Calculated properties

HSE06 run on alpha-Al2O3 (R-3c), Mg on Al's site next to interstitial Cu, charge +1, spin 1/2, about C1 symmetry, nucleus: Cu with 6 O at 1.94 to 2.09 Å, 1 Mg at 2.20 Å and 1 Al at 2.26 Å, part of the defect and with the most spin finished: local spin population from Voronoi analysis = 0.704 electrons, s contribution to the site's PAW-sphere spin magnetisation = 0.003 electrons, PAW-sphere p spin population of the atom = -0.005 electrons, d-orbital spin population in the atom's PAW sphere = 0.712 electrons
r2SCAN+rVV10 run on non-crystalline SiO₂ of normal mass density from a bond-switching simulation, reaction Si-O + HCl → Si-Cl + H-O of one molecule with one Si-O bond, single site chosen for a low-energy product: bond length 1.63 Å, Si under attack with 4 O neighbors, departing O with 2 Si neighbors and a bond angle of 130° (remark: this method missed its lab check on reaction energies; the glass is a bond-switching model) finished: ΔE_rxn (vs. free molecule + empty glass, negative = favourable) = -0.23 eV
r2SCAN with semicore states run on amorphous In-Ga-O with In:Ga = 1:2, In atom (bonded to 5 O at 2.05 to 2.24 Å), defect-free quenched configuration #6 (remark: such values missed their lab check, which had only other elements; a learned potential made the glass) finished: ¹¹⁵In NMR quadrupolar coupling parameter C_Q = -301 MHz
CCSD(T)//PBE0-D3(BJ) run on gas-phase reaction RuBr3 + NH3 → RuBr2(NH2) + HBr (remark: not checked against measurements; a ground state's spin is unsure; the program warned about an electronic state) finished: ΔrH(298 K) = 53.6 kJ mol⁻¹
HSE06 run on α-quartz GeO2 (P3121), N on O's site, net spin 2 μB at charge +1 and 1 μB at charge 0 (remark: the same atoms are lower as another defect; such values missed their lab check) finished: lattice relaxation energy in charge state +1, starting from the relaxed structure of charge state 0 = 1.37 eV, electron–phonon coupling strength (Huang–Rhys factor) in charge state +1, from the geometry of charge state 0 = 48, 1D effective phonon energy ħΩ, charge +1, +1/0 CCD = 24 meV, lattice relaxation energy in charge state 0, starting from the relaxed structure of charge state +1 = 1.73 eV, electron–phonon coupling strength (Huang–Rhys factor) in charge state 0, from the geometry of charge state +1 = 56, 1D effective phonon energy ħΩ, charge 0, +1/0 CCD = 27 meV
PBEsol on r2SCAN+rVV10 geometries run on a free-standing (110) film of 10 cation layers cut from zinc blende (F-43m) GaN, indexed on a 4.5 × 4.5 × 4.5 Å cell, 2×2 cell, with 3 H2O taken up on each face per 57 Å² cell (remark: not checked against measurements) finished: total energy minus the energies of bulk wurtzite (B4, P63mc) and isolated H₂O at 0 K = 12.0 meV per cation, E_parent − E_wurtzite, wurtzite being P63mc = 11.9 meV per cation
PBEsol on r2SCAN geometries run on hafnium boride (HfB₂) (P6/mmm), Os dissolved, chemical-potential range limited by precipitation of the pure elements or by vacancies forming spontaneously, without other compounds as competing phases (remark: the same calculation in r2SCAN missed its lab check; may not be converged with the cell's size; this route is in doubt) finished: equilibrium activation energy Q for diffusion via Hf vacancies in the Hf-rich limit, measured from its lowest-energy site = 10.07 eV, equilibrium activation energy Q for diffusion via Hf vacancies in the B-rich limit, measured from its lowest-energy site = 6.83 eV
HSE06 run on N_O with added F near the a-HfO₂/a-In₂O₃ interface, within non-crystalline In₂O₃, 5.5 Å from interface no. 1 (remark: one site in one model) finished: net spin magnetic moment in charge state +3 = 1 Bohr magnetons, max. Hirshfeld spin per atom (N, q = +3) = 0.55 Bohr magnetons
r²SCAN run on monoclinic HfO₂, complex formed by copper at an interstitial site and an yttrium-on-hafnium substitution (Cuᵢ–Y_Hf), in the q = 0 charge state finished: Bader charge of one O atom 1.5 Å from the defect center = -1.30 e, Bader charge of one O atom 1.6 Å from the defect center = -1.31 e, Bader charge of one O atom 2.3 Å from the defect center = -1.31 e, Bader charge of one O atom 2.5 Å from the defect center = -1.37 e, Hf Bader charge averaged over 2 atoms located 2.7 Å from the center of the defect = 2.61 e, Bader charge of one O atom 2.7 Å from the defect center = -1.35 e
RPBE//rev-vdW-DF2 run on the reaction Rh(hfac)(CO)2* → Rh(CO)2* + hfac* on Rh(211) precovered with 5.6 O per nm², 1.78 nm² cell, hfac: hexafluoroacetylacetonate (remark: DFT didn't follow the whole path) finished: transition-state level on the energy profile, with the gas-phase reactant as zero = 1.40 eV
rev-vdW-DF2 on r2SCAN+rVV10 geometries run on Si-rich a-SiN:H with 13 at.% H (Si₅₂N₅₆H₁₆ model), reaction Si-N + HBr → Si-Br + H-N of one molecule with one Si-N bond, single site chosen for low TS energy: bond length 1.78 Å, attacked Si bound to 3 N and 1 Si, leaving N bound to 3 Si, Si–N–Si angles of 103° and 113° to the reacting bond (remark: the same calculation in r2SCAN+rVV10 missed its lab check on reaction energies; the glass is a bond-switching model; the attacked bond doesn't fully break) finished: ΔE_rxn (vs. free molecule + empty glass, negative = favourable) = -0.68 eV
HISS run on Si, complex formed by carbon at an interstitial site and bismuth on a lattice site (Cᵢ–Bi_Si), N↑ − N↓ equivalent to 0 μB at q = +1 and 1 μB at q = 0, higher-lying local minimum at q = 0 (remark: such values missed their lab check) finished: lattice relaxation energy in charge state +1, starting from the relaxed structure of charge state 0 = 0.17 eV, electron–phonon coupling strength (Huang–Rhys factor) in charge state +1, from the geometry of charge state 0 = 7.2, 1D effective phonon energy ħΩ, charge +1, +1/0 CCD = 23 meV, lattice relaxation energy in charge state 0, starting from the relaxed structure of charge state +1 = 0.11 eV, electron–phonon coupling strength (Huang–Rhys factor) in charge state 0, from the geometry of charge state +1 = 4.9, 1D effective phonon energy ħΩ, charge 0, +1/0 CCD = 23 meV
LAK on r2SCAN geometries run on amorphous Ga-Zn-O with Ga:Zn = 2:1, Ga atom (bonded to 4 O; 3.83 Å from the defect) at an O vacancy holding two H (charge +2; as one H on metal and a hydroxyl; the missing O was bonded to 2 Ga and 1 Zn; nearest metals Ga at 1.8 Å, Ga at 1.9 Å, Zn at 3.2 Å, Ga at 3.4 Å and Ga at 3.5 Å) (remark: such values missed their lab check; a learned potential made the glass) finished: ⁷¹Ga NMR quadrupolar coupling parameter C_Q = 19.6 MHz
r2SCAN with half a core hole run on amorphous In2O3, O atom (neighbours In at 2.13 Å (which has 5 O), In at 2.13 Å (5 O), In at 2.26 Å (6 O), In at 2.27 Å (6 O)), defect-free, quenched sample 5, 1 eV broadening, energy scale calibrated to ZnO's measured peak (remark: such values missed their lab check; a learned potential made the glass) finished: leading-edge position of the O K-edge XAS at σ_abs = 0.25 Mb = 531.67 eV, O K-edge XAS intensity-weighted average energy (IWAE, 528–548 eV) = 538.36 eV, photon energy of the 1st of 2 absorption maxima at the oxygen K edge = 533.6 eV, energy of the 2nd of 2 peaks in the O K-edge XANES = 537.1 eV
harmonic transition-state theory on RPBE//rev-vdW-DF2 run on the reaction Ru(C2H5)Cp(CO)2* → Ru(cyclo[CCHCHCHCH])(C2H5)(CO)2* + H* on Ru(0001) precovered with 7.5 CO per nm², 1.59 nm² cell (remark: may be too fast, as any rise to the separated fragments isn't counted; the reactant is unbound in this method, so this means little) finished: log₁₀ of the forward rate constant kf (s⁻¹) at 200 °C = 6.1, log₁₀ of the forward rate constant kf (s⁻¹) at 300 °C = 7.2, log₁₀ of the forward rate constant kf (s⁻¹) at 400 °C = 8.0
HSE06 ΔSCF on r2SCAN geometries run on romarchite (SnO), complex formed by an yttrium-on-tin substitution and a sodium-on-tin substitution (Y_Sn–Na_Sn), charge 0, atom: O with 2 Sn at 2.15 to 2.16 Å, 1 Y at 2.16 Å and 1 Na at 2.34 Å, 2.2 Å from the defect (remark: such values missed their lab check) finished: ΔBE(O 1s) vs. defect-free bulk = -0.30 eV
PBEsol run on bare TiO₂(101) (anatase), band of the Mo-O stretch of O bonded to Mo and two Ti (one mode per cell) at the reacting site before the step MoO2Cl* → MoO2* + Cl* (earlier: MoO2Cl2 dissociates at its bond to Cl), supercell cross-section 1.2 nm² finished: average interatomic distance in the bonds that stretch = 1.816 angstrom
PBEsol on HSE06 geometries run on a-ZrO₂/a-SiO₂ stack, O vacancy (charge +2; 0.3 Å into the amorphous ZrO2 from the interface; nearest its centre are O at 1.5 Å, Zr at 2.0 Å and Si at 2.1 Å) in a stack (remark: atoms' shifts narrowly missed their lab check; one small model of the interface; includes a wider rearrangement of the stack; atoms move off their sites) finished: defect-induced initial-state ΔEB(O 1s) for one atom at a distance of 3.4 Å from the defect center = 0.16 eV, defect-induced initial-state ΔEB(O 1s) for one atom at a distance of 3.5 Å from the defect center = 1.21 eV, defect-induced initial-state ΔEB(Zr 3d) for one atom at a distance of 3.6 Å from the defect center = 0.24 eV, defect-induced initial-state ΔEB(O 1s) for one atom at a distance of 3.6 Å from the defect center = 0.55 eV, defect-induced initial-state ΔEB(Zr 3d) for one atom at a distance of 3.8 Å from the defect center = 0.32 eV
LC-ωPBE-D3(BJ)/SMD//B3LYP-D4 run on the aqueous cleavage of the Zr-O bond of Zr(OH)3-OZr(OH)3 (a cluster model of ZrO2) by OH⁻, 3 further explicit waters, etchant at 1 mol/L, hydrolysis (remark: this method missed its lab check; the metal has fewer neighbors than in many solids, so may react far more easily than its film; the metal may hold too few waters; ωB97M-V's barriers on metals are below measured ones; forms with a further bridge, which can be much lower, were left out) finished: Gibbs free energy barrier at 25 °C (largest rise from the reactants or any preceding minimum) = 47.7 kJ mol⁻¹, log10 of the pseudo-first-order Eyring rate constant per bond in s⁻¹ at 25 °C and 1 mol/L etchant = 4.4
RPBE on r2SCAN geometries run on MoP (P-6m2), Sc migration by the vacancy mechanism, on Mo's site, paired with a vacancy of Mo (remark: not checked against measurements; a structure wasn't relaxed in its final electronic state; activation energies built on it missed their lab check) finished: migration barrier within the (001) plane = 3.81 eV, upper bound on the 3D migration barrier = 5.10 eV, maximum saddle-point energy of the dopant-moving jumps, with the lowest dopant–vacancy pair as zero = 2.00 eV
HSE06 run on BN (F-43m), N on B's site, charge +1, spin 1/2, about C3v symmetry, nucleus: B with 4 N at 1.54 to 1.57 Å, 4.22 Å from the atom with the most spin, mean of 3 alike (remark: in a test radical the isotropic part was over 25% off the all-electron value) finished: isotropic hyperfine parameter a for ¹¹B = 5.55 MHz, b(¹¹B) (A∥ = a + 2b) = 0.90 MHz
BEEF-vdW on rev-vdW-DF2 geometries run on bare MgO(100), ordered monolayer of the phosphonic acid C6H7O3P (R-PO(OH)2 → RPO3H* + H*, R = phenyl, H* on a surface anion), 4.55 molecules per nm², 2 per cell (remark: not checked against measurements; protons moved, so the layer isn't quite the equation's product; the molecules pull a cation off the surface, and may etch it) finished: grafting energy per molecule from the vapour onto the ungrafted surface (favourable when negative) = -2.37 eV
RPBE//rev-vdW-DF2 run on the reaction Co(tmeda)* → Co* + tmeda* on Si-terminated CoSi2(111) precovered with 2.7 Co per nm², 1.12 nm² cell, tmeda: tetramethylethylenediamine (remark: the barrier may be far too high, as the path may not begin at the reactant's lowest pose; the barrier may be far too high, as the top wasn't joined to the reactant; no saddle, as the path falls straight to the products) finished: barrier along the proposed path, relative to the adsorbed reactant = 0.87 eV, peak energy of the proposed pathway relative to the adsorbed products at infinite separation = 0.90 eV
DD-PBE0 on HSE06 geometries run on beta-Ga2O3 (C2/m), Be on Ga's site next to Li on Ga's site, charge 0, spin 1/2, on the Ga site with 4 O at a mean 1.84 Å and the Ga site with 4 O at a mean 1.84 Å, about C1 symmetry finished: total beryllium spin population = 0.00 electrons, total gallium spin population = -0.02 electrons, total lithium spin population = 0.00 electrons, total oxygen spin population = 1.02 electrons